Simulation summary

* tetragonal zirconium(IV) oxide, +4.5% shear strain between [100] and [001]: PET-OMat-S+D3(BJ) (machine-learned potential) total energy per atom referenced to zero strain 2.173 meV/atom, τ 1.302 GPa